First-principles data

compound & space group & system & functional & remark & result \\
\hline
ScZr2Ir3SnTe2 & Cm & (010) surface & RPBE & - & RPBE adsorption energy of C 2.89 eV \\
Ge1 Nb1 Th1(001) surface & P4/nmm, No. 129 & - & RPBE & - & RPBE adsorption energy of C 2.03 eV \\
Mn4GeSi3 & R3 & (10-11) surface, slab: large & RPBE & - & RPBE adsorption energy of C 2.60 eV; RPBE adsorption energy of O -0.45 eV; DFT-RPBE ΔΔE_ads(C − O) 3.05 eV \\
Ir1 Pt7 Si4 & P-43m, No. 215 & - & RPBE & +2.60 eV on another face & RPBE adsorption energy of C 3.08 eV \\